Computed values

At the HSE06 level, a cadmium-for-tin substitution in tetragonal rutile tin(IV) oxide (charge -1, spin 1/2, about C2h symmetry, nucleus: O with 2 Sn at 2.04 Å and 1 Cd at 2.15 Å, with the most spin, mean of 2 alike) shows a smallest-magnitude principal value of the ¹⁷O hyperfine tensor of -2.33 MHz, a principal component of A(¹⁷O) with the second-largest magnitude of -3.53 MHz, an oxygen-17 hyperfine interaction tensor eigenvalue farthest from zero of -131 MHz and a core contribution to the ¹⁷O Fermi contact term of 36.4 MHz.

At the r2SCAN level, a potassium-for-boron substitution in cubic boron monoarsenide (F-43m) shows a closest potassium–arsenic distance, charge state 0 of 2.43 Å, a displacement of K from the lattice site in charge state 0 of 1.01 Å, a closest potassium–arsenic distance, charge state -1 of 2.50 Å, a displacement of K from the lattice site in charge state -1 of 1.01 Å, a closest potassium–arsenic distance, charge state -2 of 2.56 Å and a displacement of K from the lattice site in charge state -2 of 0.99 Å.

According to HSE06, an indium dangling bond with two P neighbours and one O neighbour plus an added F atom, near a HfO2/InP(001) (In-terminated) interface (in InP, 1.0 Å from the lower cation-terminated InP(001)/HfO2 interface (no. 2)) (remark: one site in one model; the site was built around H, so may be tight; a lower structure may be missing; the passivant doesn't stay bonded at the defect; the defect moves or rebonds away from this site; its depth differs with its charge; not checked against measurements) has an E_b (>0 bound) vs. interstitial F at 7.3 Å in InP, E_F = E_VBM(InP) of 1.58 eV and an E_b (positive = bound) vs. F_i at 7.3 Å depth in InP, E_F = (E_V + E_C)/2 of InP of 1.04 eV.

According to optB88-vdW//rev-vdW-DF2, adsorbed AlH(CH3)2 → adsorbed Al(CH3)2 + adsorbed H on Al/Ni-terminated NiAl(110) bearing 1.2 iPr-amd ligands per nm² (1.64 nm² cell, iPr-amd: N,N'-diisopropylacetamidinate) (remark: this method puts whole depositions too far uphill) has a ΔE of reaction with adsorbates at infinite separation of -0.12 eV.